Computed values

r2SCAN run on YFeCo3B (space group P6/mmm, #191), C_B, 1 in 6 finished: N(E) within ~0.4 eV of E_F = 0.696 states/eV per atom, spin polarization P close to the Fermi level = -46.40 %, total spin magnetic moment of the cell = 31.35 μ_B, maximum local spin moment = 2.947 μ_B
r²SCAN-L run on WMoO4 (space group C2/m) finished: N(E) within ~0.4 eV of E_F = 0.220 states/eV per atom